DFT results

* As16S17 (P1): DFT (r2SCAN) ε∞ (r2SCAN) 5.57
* half-Heusler MgPdSb: DFT (r2SCAN) K0 91 GPa